[r²SCAN] tetragonal TiS₂ (titanium sulfide) (space group I4₁/amd), gallium at the titanium position (GaTi), 1 out of 8: ΔE_sub = 3.83 eV